{"formula": "Na2AgCeBr6", "sg": "C2", "xc": "r²SCAN+U", "silver 4d occupation number per atom": 9.9, "mean energy of the filled silver 4d states measured from the valence band edge [eV]": -2.43, "cerium 5d occupation number per atom": 1.6, "cerium 4f occupation number per atom": 1.2, "mean energy of the filled cerium 4f states measured from the valence band edge [eV]": -0.12, "bromine 4p occupation number per atom": 5.5}